Computed values

Within DFT-r2SCAN, C on Si's site near the interface of nitrided SiO2 on the polar faces of 4H-SiC (0.9 Å into the amorphous SiO2 from interface 2, the C face, (000-1), of 4H-SiC against nitrided SiO2, at a site bonded to 1 C + 3 O) (remark: one site in one model; shallow levels aren't counted; includes a wider rearrangement of the stack) is found to have a most stable charge state from the VBM to the CBM of 4H-SiC of 0.00 e.